Simulation summary

| Compound | Space group | System | Theory | Remark | Result |
|---|---|---|---|---|---|
| parallel bilayer of GaSe-type AlS on H-MoTe2 with its upper layer shifted 7/12 of the cell's long diagonal from AbA AbbA stacking | - | sites lettered from the bottom, anions in capitals, strained to a common lattice, AbA BccB is at 1/3 | r2SCAN+rVV10 | not checked against measurements | energy relative to AbA BccB stacking 13.44 meV per unit cell; d_int (distance between the layers' facing atomic planes) 3.542 Å; potential step ΔV (upper minus lower vacuum) 70.4 mV |
| wurtzite BeO | P63mc | interstitial Li, charge +1, no free-carrier scattering, 1e20 defects/cm³, averaged over directions | HSE06 (partly with r2SCAN force constants) + T-matrix and Boltzmann transport | the same calculation in r2SCAN missed its lab check on dopants that give free carriers; the defect's scattering is probably a little low | κ_lat at 300 K with boundary scattering (L = 20 nm) 48.4 W/mK; κ_lat at 300 K with boundary scattering (L = 100 nm) 116 W/mK; κ_lat at 300 K with boundary scattering (L = 1000 nm) 202 W/mK |
| *SiFI₃ → *SiI₃ + *F on NiSi₂(111) (Si-terminated) | - | - | harmonic transition-state theory on r2SCAN+rVV10//rev-vdW-DF2 | the same calculation in rev-vdW-DF2 missed its lab check on barriers; the path may rise further; only an estimate, as no saddle converged | log10 kf(200 °C) in s⁻¹ 7.7; log10 kf(300 °C) in s⁻¹ 8.6; log10 kf(400 °C) in s⁻¹ 9.2; log10 of the reverse reaction rate per site in s⁻¹ at unit coverages and 300 °C -2.1; reactive sticking coefficient at 300 °C (log10) -3.3 |
| the reaction Al(CH3CH(CH3)O)Cl2* → AlCl2* + CH3CH(CH3)O* on Al-terminated γ-TiAl(110) | - | - | harmonic transition-state theory on RPBE//rev-vdW-DF2 | - | log10 kf(200 °C) in s⁻¹ 3.8; log10 kf(300 °C) in s⁻¹ 5.4; log10 kf(400 °C) in s⁻¹ 6.6; log10 of the reverse reaction rate per site in s⁻¹ at unit coverages and 300 °C 8.1; reactive sticking coefficient at 300 °C (log10) -0.6 |
| polar Pca2₁ phase of Hf₀.₅Zr₀.₅O₂ with 12.5 cat.% Ti | - | stress-free, one SQS (Hf₁₄Zr₁₄Ti₄O₆₄), homogeneous switching, polar layers become spacers and spacers become polar | LDA | not checked against measurements; another path to the same state is lower | polarization switching barrier 103.5 meV per formula unit |
| amorphous Si₃N₄ functionalized with fluorine at 4.3 atoms/nm² and NH at 4.3 groups/nm² | - | reaction N-H* + Ru(tmm)(CO)3 → N-Ru(CO)3(tmm·H)* (Ru(tmm)(CO)3 = tricarbonyl(trimethylenemethane)ruthenium), in-plane cell area 1.16 nm², pressure of the gas 10 Pa | transition-state theory on rev-vdW-DF2//r2SCAN+rVV10 | this method missed its lab check on sticking probabilities; its edge-sharing tetrahedra may be unusually reactive; one patch of a glass that a learned potential made; the saddle may be that of another motion; the slab has a lower form | Arrhenius Ea of the reaction from the adsorbed state at 250 °C 1.38 eV; log10 of the first-order rate constant for reaction of the adsorbed species, in s⁻¹, at 250 °C -0.8; log10 kr (reverse reaction, kr in s⁻¹) at 250 °C 2.8; log10(forward TOF / s⁻¹) at 250 °C, without the back reaction -9.1 |
| F on O's site in amorphous In-Zn oxide (In:Zn = 5:1) | - | at an O site originally bonded to In at 2.04 Å, In at 2.06 Å, In at 2.08 Å, Fermi level at the conduction band minimum, against ½F2 and ½O2 | HSE06 (relaxed in HSE06) | a learned potential made the glass; not checked against measurements; one site in one model; a lower form of another sort isn't counted | charged-state formation energy (q = +1) -1.52 eV |
| clean C54-TiSi₂(001) | - | reaction C3H9Si* + H2O → C3H10OSi + H* at a full inhibitor layer of (dimethylamino)trimethylsilane (bound by SiMe3(NMe2) → SiC3H9* + C2H6N*; 1.3 per nm²), in-plane cell area 1.57 nm², pressure of the gas 10 Pa | transition-state theory on optB88-vdW//r2SCAN+rVV10 | r2SCAN+rVV10 missed its lab check on layers' densities and losses; a higher saddle may lie on the way; the slab has a lower form | Arrhenius Ea of the reaction from the adsorbed state at 250 °C 0.36 eV; log10 of the first-order rate constant for reaction of the adsorbed species, in s⁻¹, at 250 °C 8.4; log10 of the reactive sticking probability at 250 °C -2.1 |